Simulation summary

formula; symmetry; case; method; remark; result
pseudomorphic Nb/Ir(110); -; -; PBEsol; "the same calculation in r2SCAN+rVV10 missed its lab check on wetting; the program warned about an electronic state"; binding energy per atom of the first monolayer relative to free atoms (positive = bound) 8.81 eV
the reaction Ru(acac)2(CO)2* + H* → Ru(acac)(CO)2* + Hacac* on Ru(0001); -; Hacac: acetylacetone (enol), acac: acetylacetonate; rev-vdW-DF2; this method puts whole depositions too far uphill; reaction energy for separately adsorbed reactants and products -1.14 eV
cubic Sc₂O₃; #206; oxygen-vacancy-assisted migration of oxygen-site carbon, path: the lowest for long-range travel, charge 0; HSE06; "a rival form or path lies close; not checked against measurements"; "lowest eigenvalue of the saddle-point elastic dipole tensor relative to the orientation-averaged ground state (positive for lattice expansion) 7.5 eV; intermediate principal value of the saddle-point elastic dipole tensor relative to the orientation-averaged ground state (positive = expansive) 13.0 eV; maximum eigenvalue of the elastic dipole difference P_saddle − ⟨P_gs⟩, with ⟨ ⟩ the average over orientations (positive = expansive) 20.8 eV"
a single Mo adatom at a close-packed step, with Ge in every second site of its edge, of Mo(110); -; -; transition-state theory on RPBE with r²SCAN+rVV10's prefactor; "the same calculation in r2SCAN+rVV10 missed its lab check on barriers; the adatom is metastable, as it's lower once it enters or rearranges the surface; the added element's arrangement is assumed"; "jump rate per path over the step edge to the lower terrace at 25 °C 2.8e-16 s⁻¹; jump rate per path over the step edge to the lower terrace at 100 °C 1.3e-10 s⁻¹; jump rate per path over the step edge to the lower terrace at 250 °C 0.00034 s⁻¹; jump rate per path over the step edge to the lower terrace at 400 °C 1.3 s⁻¹"
pseudomorphic Ru/Ir(110); -; -; PBEsol; the same calculation in r2SCAN+rVV10 missed its lab check on wetting; "energy per atom to add ML 1, referenced to strain-free bulk metal (negative if wetting) 0.03 eV; differential formation energy per atom of monolayer 2 (reference: unstrained bulk metal) 0.10 eV; differential formation energy per atom of monolayer 3 (reference: unstrained bulk metal) 0.04 eV; formation energy of the first monolayer per unit area, from the bulk metal and the bare substrate 0.05 J/m^2; binding energy per atom of the first monolayer relative to free atoms (positive = bound) 7.74 eV; energy per atom to bury the first monolayer beneath the top substrate layer -0.07 eV"
bare W(110) slab; -; "MoOF4 adsorbed on a full inhibitor layer of acetic acid (bound by AcOH → C2H3O2* + ½ H2; 7.4 per nm²), lateral cell area 1.48 nm², under 10 Pa of gas"; transition-state theory on optB88-vdW//r²SCAN+rVV10; "not checked against measurements; each molecule is taken to wait as the bound ion; the adsorbed precursor is ionized, so this holds only at about one per cell; with estimated vibrations"; log10 θ_eq of the intact molecule at 400 °C, neglecting reactions -2.2
bare cubic TaN(100), distorted; -; bis(2,4-dimethylpentadienyl)ruthenium adsorbed, lateral cell area 1.54 nm², under 10 Pa of gas; transition-state theory on optB88-vdW//r²SCAN+rVV10; "not checked against measurements; includes a rearrangement of the surface; its electronic state is in doubt; the adsorbed molecule has a nearly broken bond; the ideal slab's distortion is peculiar to this cell"; log10 θ_eq of the intact molecule at 250 °C, neglecting reactions 0.0
Au_ads on free-standing monolayer puckered SnSe; -; -; dielectric-dependent range-separated hybrid r²SCAN; "the defect holds the carrier little better than the perfect sheet does; the same atoms are lower as another defect; an unsure charge correction; such values missed their lab check"; "(-1/-2) charge transition level above the VBM 2.23 eV; (-1/-2) charge transition level below the CBM -0.04 eV; (-1/-2) transition level referenced to vacuum -2.85 eV"
gas-phase ligand exchange NbH3Cp2 + SiH3N(CH3)2 → NbH2(N(CH3)2)Cp2 + SiH4; -; -; transition-state theory with Eckart tunneling on PBE0-D3(BJ)//ωB97X-D3(BJ); not checked against measurements; "log10 of the bimolecular rate constant in cm³/(molecule·s) at 100 °C (high-pressure limit) -37.9; log10 of the bimolecular rate constant in cm³/(molecule·s) at 200 °C (high-pressure limit) -33.4; log10 of the bimolecular rate constant in cm³/(molecule·s) at 300 °C (high-pressure limit) -30.4; log10 of the bimolecular rate constant in cm³/(molecule·s) at 400 °C (high-pressure limit) -28.3"
TaCl₅ on 1 ML H-capped Si(111) (one H atop each top Si); -; not dissociated, surface concentration 0.87E14 cm-2; r²SCAN+rVV10; -; "E_def,surf 0.05 eV; E_def(adsorbate) 0.18 eV; interaction energy (E_int) of the distorted fragments, adsorbate and surface -0.62 eV; nonlocal correlation contribution to the adsorption energy (dispersion) -0.38 eV; ΔZPE of adsorption 0.01 eV; highest harmonic vibrational frequency of the adsorbate 414 1/cm"
gas-phase dissociation FeCp(CO) → FeCp + CO; -; -; r²SCAN-D4//ωB97X-D3(BJ); "not checked against measurements; a ground state's spin is unsure"; bond dissociation energy (BDE) at 0 K 2.30 eV
the reaction C2H5* → C2H4* + H* on Al/Rh-terminated RhAl(110); -; -; RPBE//rev-vdW-DF2; not checked against measurements; reaction energy for separately adsorbed reactants and products -0.33 eV
gas-phase reaction Zr(N(CH3)2)4 → Zr(CH3NCH2)(N(CH3)2)2 + HN(CH3)2; -; -; PBE0-D3(BJ); "the same calculation in ωB97M-V missed its lab check on main-group barriers; the saddle lies below the separated products"; "ΔH‡ at 298 K for one step 135.0 kJ/mol; S(TS) − S(reactants) at 298 K and 1 bar, single step -23 J/(mol K)"
amorphous Ga-Zn mixed oxide with a molar Ga-to-Zn ratio of 1:1; -; "Zn atom (neighbours O at 1.94 and 2.05 Å; H at 1.63 Å; nearest metal Ga at 2.54 Å; 1.63 Å from the defect) at an O vacancy holding one H (charge 0; as H on metal; the missing O was bonded to 1 Ga and 3 Zn; nearest metals Zn at 1.7 Å, Zn at 2.0 Å, Ga at 2.2 Å, Zn at 2.7 Å and Ga at 3.3 Å)"; LAK on r²SCAN geometries; "a learned potential made the glass; this form is never the stable one in HSE06"; "s-projected atomic spin population (PAW sphere) 0.036 electrons; p contribution to the atom's net spin in its projector augmented-wave (PAW) sphere 0.065 electrons; on-site d spin population (PAW sphere) 0.011 electrons"
dissociation of gaseous GaH₃(CO)⁻ into GaH₃⁻ and CO; -; -; ωB97M-V//ωB97X-D3(BJ); not checked against measurements; 0 K dissociation energy 0.54 eV
substitutional N on the O site in the TiN(001)/m-ZrO₂(010)/TiN(001) MIM stack, O-rich by 5.5 per nm²; -; 0.7 Å from the outermost atomic plane of the electrode at interface 1, coordinated by 1 Ti and 2 Zr, 9.2×10¹³ cm⁻²; PBEsol; "one site in one model; the defect moves or rebonds away from this site; includes another atom's leaving its site"; "Bader electrons gained by the electrode from the defect 0.13; Q_Bader(N) -0.91 e"
gas-phase dissociation Si(NMe2)2(OiPr)⁺ → Si(NMe2)2 + OiPr⁺ (rearranged); -; -; ωB97M-V//ωB97X-D3(BJ); not checked against measurements; 0 K dissociation energy 3.36 eV
amorphous indium gallium zinc oxide with an atomic ratio of In:Ga:Zn = 1:1:2; -; O atom (bonded to 1 In, 1 Ga and 2 Zn at 1.91 to 2.43 Å), defect-free quenched configuration #3; r²SCAN with semicore states; "such values missed their lab check; a learned potential made the glass"; ¹⁷O QCC (C_Q) 3.58 MHz
Si vacancy with added 4 H near the interface of SiO2 on the polar faces of 4H-SiC; -; 3.2 Å inside 4H-SiC from interface 1, SiO₂/4H-SiC on the (0001) Si face; r²SCAN; "one site in one model; the defect moves or rebonds away from this site; not checked against measurements"; binding energy (positive if bound) relative to 4 separate atoms of interstitial H 7.0 Å into the 4H-SiC (Fermi level at the VBM of 4H-SiC) 8.45 eV
the gas-phase dissociation GeClI3 → GeI3 + Cl; -; -; PBE0-D3(BJ)//ωB97X-D3(BJ); not checked against measurements; bond dissociation energy (BDE) at 0 K 3.43 eV
amorphous indium gallium zinc oxide with an atomic ratio of In:Ga:Zn = 3:2:1; -; "O atom (bonded to 3 In and 1 Zn; to 3 In without the defect; 2.90 Å from the defect) at an O vacancy (charge +2; the missing O was bonded to 3 In and 1 Ga; nearest metals Ga at 2.1 Å, In at 2.3 Å, In at 2.4 Å, In at 2.8 Å and Zn at 2.9 Å)"; r²SCAN; "not checked against measurements; a learned potential made the glass; includes a lasting rearrangement of the glass; without the cell's charged background, about 0.2 eV higher per unit of positive charge; with the core hole its sign may differ"; "ΔE_B(O 1s, initial state) with respect to the pristine-film O average 0.34 eV; initial-state chemical shift of the O 1s XPS binding energy from the same atom's defect-free value 0.48 eV"
dissociation of adsorbed AlCl₂I into adsorbed AlCl₂ and I on the Al/Sc-terminated Al₃Sc(111) surface; -; -; rev-vdW-DF2; this method missed its lab check; "activation energy (E_a) relative to the adsorbed reactant state 0.09 eV; apparent activation energy relative to the gas-phase reactant -2.09 eV"
the gas-phase reaction W(NEt2)6 → WH(NEt2)5 + EtN=CHMe; -; -; transition-state theory on ωB97M-V//PBE0-D3(BJ); not checked against measurements; "log10(k∞/s⁻¹) at 200 °C -13.9; log10(k∞/s⁻¹) at 300 °C -9.1; log10(k∞/s⁻¹) at 400 °C -5.7"
SiH2(NHtBu)2 adsorbed on TiN(111), with a full layer of O in the places of the next N; -; coverage 0.68 per nm², intact; vdW-DF2; "an idealized termination; at best metastable, as a reacted form is lower in r2SCAN+rVV10; a bond of the surface opens"; shortest N(adsorbate)-Ti(surface) bond length 2.18 Å